Calculated properties

At the harmonic transition-state theory on RPBE//rev-vdW-DF2 level, the reaction Ru(cymene)(tmm)* → Ru(cyclo[C(C(CH3)2)CHCHC(CH3)CHCH])(tmm)* + H* on Ru(0001) precovered with 7.5 NH per nm² (1.59 nm² cell, cymene: p-cymene, tmm: trimethylenemethane) (remark: the layer has a lower arrangement that the search missed; may be too fast, as any rise to the separated fragments isn't counted; the reactant is unbound in this method, so this means little) shows a log10 of the forward rate constant in s⁻¹ (200 °C) of -16.4, a log10 of the forward rate constant in s⁻¹ (300 °C) of -11.4 and a log10 of the forward rate constant in s⁻¹ (400 °C) of -7.9.

According to harmonic transition-state theory on r2SCAN+rVV10//rev-vdW-DF2, the reaction Al(CH3)3Cl* + ZrCpCl2* → Zr(CH3)CpCl2* + Al(CH3)2Cl* on Al-terminated D023-ZrAl3(110) (remark: the same calculation in rev-vdW-DF2 missed its lab check on barriers) has a log10 of the forward rate constant in s⁻¹ (200 °C, per site at unit coverages) of 0.1, a log10 of the forward rate constant in s⁻¹ (300 °C, per site at unit coverages) of 2.2, a log10 of the forward rate constant in s⁻¹ (400 °C, per site at unit coverages) of 3.6 and a log10 of the backward rate constant in s⁻¹ (300 °C, per site at unit coverages) of 1.2.

According to harmonic transition-state theory on optB88-vdW//rev-vdW-DF2, CH$_3$CH(CH$_3$)OH(ads) → CH$_3$CH(CH$_3$)O(ads) + H(ads) on acetylacetonate-covered Mo(110) (2.3 ligands/nm²) (1.75 nm² cell, acac: acetylacetonate) (remark: the same calculation in rev-vdW-DF2 missed its lab check on clean surfaces' barriers; the layer has a lower arrangement that the search missed; may be too fast, as any rise to the separated fragments isn't counted) has a log10 of the forward rate constant in s⁻¹ (200 °C) of 12.9, a log10 of the forward rate constant in s⁻¹ (300 °C) of 12.9 and a log10 of the forward rate constant in s⁻¹ (400 °C) of 13.0.

According to harmonic transition-state theory on optB88-vdW//rev-vdW-DF2, CH$_3$OH* dissociating to CH$_3$* + OH* on Ir(111) carrying 1.9 preadsorbed (Cp) per square nanometre (A = 1.61 nm²) (remark: the same calculation in rev-vdW-DF2 missed its lab check on clean surfaces' barriers; the layer has a lower arrangement that the search missed) has a log10 of the forward rate constant in s⁻¹ (200 °C) of -7.1, a log10 of the forward rate constant in s⁻¹ (300 °C) of -3.8, a log10 of the forward rate constant in s⁻¹ (400 °C) of -1.4, a log10 of the backward rate constant in s⁻¹ (300 °C, per site at unit coverages) of -4.6 and a log10 of the reaction probability per collision from the gas (300 °C, if the layer doesn't block it) of -14.0.

According to harmonic transition-state theory on r2SCAN+rVV10//rev-vdW-DF2, the reaction Rh(acac)(cod)* → Rh(acac)* + cod* on Rh(211) precovered with 5.6 CH3 per nm² (1.78 nm² cell, acac: acetylacetonate, cod: 1,5-cyclooctadiene) (remark: the same calculation in rev-vdW-DF2 missed its lab check on clean surfaces' barriers; the layer rearranges into a higher form than its reference, and a lower one may exist; a lower path may have been missed; DFT didn't follow the whole path; the slab's lower magnetic state isn't used; may be too fast, as any rise to the separated fragments isn't counted) has a log10 of the forward rate constant in s⁻¹ (200 °C) of -20.1, a log10 of the forward rate constant in s⁻¹ (300 °C) of -14.4, a log10 of the forward rate constant in s⁻¹ (400 °C) of -10.4 and a log10 of the reaction probability per collision from the gas (300 °C, if the layer doesn't block it) of -19.8.

According to harmonic transition-state theory on r2SCAN+rVV10//rev-vdW-DF2, the dissociation of adsorbed AlH(CH$_3$)$_2$ into adsorbed Al(CH$_3$)$_2$ and H on Al/Ni-terminated NiAl(110) with 7.5 preadsorbed Cl atoms per nm² (A = 0.94 nm²) (remark: the same calculation in rev-vdW-DF2 missed its lab check on clean surfaces' barriers; the layer rearranges into a higher form than its reference, and a lower one may exist; the saddle has no imaginary mode on a rigid slab; the saddle is mainly another motion than the bond's breaking) has a log10 of the forward rate constant in s⁻¹ (200 °C) of 11.4, a log10 of the forward rate constant in s⁻¹ (300 °C) of 11.6, a log10 of the forward rate constant in s⁻¹ (400 °C) of 11.8 and a log10 of the backward rate constant in s⁻¹ (300 °C, per site at unit coverages) of 9.2.

At the harmonic transition-state theory on optB88-vdW//rev-vdW-DF2 level, the dissociation of adsorbed CH$_3$OH into adsorbed CH$_2$OH and H on the Hf/N-terminated HfN(100) surface (remark: the same calculation in rev-vdW-DF2 missed its lab check on barriers) shows a log10 of the forward rate constant in s⁻¹ (200 °C) of -2.5, a log10 of the forward rate constant in s⁻¹ (300 °C) of 0.0, a log10 of the forward rate constant in s⁻¹ (400 °C) of 1.7, a log10 of the backward rate constant in s⁻¹ (300 °C, per site at unit coverages) of -4.2 and a log10 of the reaction probability per collision from the gas (300 °C) of -8.2.